Simulation summary

PBEsol run on Na3Cu3P2 (R-3m) finished: net spin moment = 0.0 μB per atom
r2SCAN+rVV10 run on AgZn2InTe4 (Pmn21, #31) finished: net spin moment = 0.0 μB per atom